First-principles data

Compound & Case & Theory & Remark & Result \\
\hline
a-SiO2 (4.1 OH/nm²) & (cyclopentadienyl)tris(dimethylamido)hafnium adsorbed on a full inhibitor layer of butyltrihydroxysilane (bound by Si(nBu)(OH)3 + H* → SiC4H11O2* + H2O; 2.8 per nm²), less one molecule per cell,, 1.45 nm² slab cell, gas phase at 10 Pa & transition-state theory on rev-vdW-DF2//r2SCAN+rVV10 & not checked against measurements; a better pose may have been missed; one patch of a glass that a learned potential made; the slab has a lower form; with estimated vibrations & log10 of the equilibrium fractional coverage by the intact molecule at 250 °C, ignoring reactions -9.2 \\
pristine Ru(0001) & tetrakis(dimethylamido)titanium adsorbed on a full inhibitor layer of butanethiol (bound by BuSH → C4H9S* + ½ H2; 5.7 per nm²), less one molecule per cell,, 1.57 nm² slab cell, gas phase at 10 Pa & transition-state theory on optB88-vdW//r2SCAN+rVV10 & not checked against measurements; with estimated vibrations & log10 of the equilibrium fractional coverage by the intact molecule at 250 °C, ignoring reactions -7.4 \\
bare W(110) & TaCl5 adsorbed on a full inhibitor layer of butanethiol (bound by BuSH → C4H9* + S* + ½ H2; 2.7 per nm²), 1.48 nm² cell, gas at 10 Pa & transition-state theory on rev-vdW-DF2//r2SCAN+rVV10 & not checked against measurements; it binds more strongly between the inhibitors; rates may be too high at low temperature; with estimated vibrations & log10 of the equilibrium fractional coverage by the intact molecule at 400 °C, ignoring reactions -8.1 \\
bare TiN(100) & bis(ethylcyclopentadienyl)ruthenium adsorbed on a full inhibitor layer of trichloro(propyl)silane (bound by Si(nPr)Cl3 → SiC3H7Cl2* + Cl*; 1.7 per nm²), 1.78 nm² cell, gas at 10 Pa & transition-state theory on rev-vdW-DF2//r2SCAN+rVV10 & not checked against measurements; with estimated vibrations & log10 of the equilibrium fractional coverage by the intact molecule at 250 °C, ignoring reactions -7.5 \\
a-Al2O3 (7.2 OH/nm²) & MoCl5 adsorbed on a full inhibitor layer of bis(dimethylamino)dimethylsilane (bound by SiMe2(NMe2)2 + H* → SiC4H12N* + C2H7N; 1.8 per nm²), 1.11 nm² slab cell, gas phase at 10 Pa & transition-state theory on optB88-vdW//r2SCAN+rVV10 & not checked against measurements; it binds more strongly between the inhibitors; one patch of a glass that a learned potential made; the slab has a lower form; with estimated vibrations & log10 of the equilibrium fractional coverage by the intact molecule at 400 °C, ignoring reactions -7.3 \\
amorphous Si3N4 with 4.3 NH2 and 4.3 NH per nm² & acetylacetone (enol) adsorbed, 1.16 nm² cell, gas at 10 Pa & transition-state theory on ωB97M-V//r2SCAN+rVV10 & not checked against measurements; one patch of a glass that a learned potential made; the slab has a lower form & log10 of the equilibrium fractional coverage by the intact molecule at 250 °C, ignoring reactions -6.8 \\
a-HfO2 (6.7 OH/nm²) & (cyclopentadienyl)tris(dimethylamido)hafnium adsorbed on a full inhibitor layer of ethanol (bound by EtOH + OH* → C2H5O* + H2O; 5.9 per nm²), 1.19 nm² slab cell, gas phase at 10 Pa & transition-state theory on rev-vdW-DF2//r2SCAN+rVV10 & not checked against measurements; one patch of a glass that a learned potential made; with estimated vibrations & log10 of the equilibrium fractional coverage by the intact molecule at 250 °C, ignoring reactions -9.4 \\
pristine Mo(110) & bis(tert-butylimido)bis(dimethylamido)molybdenum adsorbed on a full inhibitor layer of butanal (bound by butanal → C4H7O* + ½ H2; 5.9 per nm²), 1.54 nm² slab cell, gas phase at 10 Pa & transition-state theory on optB88-vdW//r2SCAN+rVV10 & not checked against measurements; with estimated vibrations & log10 of the equilibrium fractional coverage by the intact molecule at 250 °C, ignoring reactions -7.7 \\